Computed values

## O_N substitutional at an N dangling-bond site with two Si and one Ga neighbour, near a Si₃N₄/polar-face Al₀.₂₅Ga₀.₇₅N interface, 1.4 Å into the amorphous Si3N4 from interface 1, the metal face, (0001), of Al0.25Ga0.75N against Si3N4
r2SCAN results
remark: one site in one model; one charge is only metastable; the glass itself may hold the carrier; the defect moves or rebonds away from this site; the same calculation in HSE06 missed its lab check
thermodynamic charge-state transition energy (0/-1) from the valence band top of Al₀.₂₅Ga₀.₇₅N: 3.50 eV

## near-interface V_Al, SiO₂ on the polar faces of Al₀.₂₅Ga₀.₇₅N, 5.8 Å into the Al0.25Ga0.75N from interface 1, the metal face, (0001), of Al0.25Ga0.75N against SiO2, at a site bonded to 4 N
r2SCAN results
remark: one site in one model; not converged with the cell's size; an unsure charge correction; the same calculation in HSE06 missed its lab check
thermodynamic charge-state transition energy (-2/-3) from the valence band top of Al₀.₂₅Ga₀.₇₅N: 1.80 eV

## nitrogen-vacancy–hydrogen complex near the interface of Al₂O₃-capped Al₀.₂₅Ga₀.₇₅N(0001), 1.5 Å into the Al0.25Ga0.75N from interface 1, the Ga face, (0001), of Al0.25Ga0.75N against Al2O3
HSE06 results
remark: one site in one model; a metastable level; includes a wider rearrangement of the stack; its depth differs with its charge; this method missed its lab check
thermodynamic charge-state transition energy (-1/-2) from the valence band top of Al₀.₂₅Ga₀.₇₅N: 3.66 eV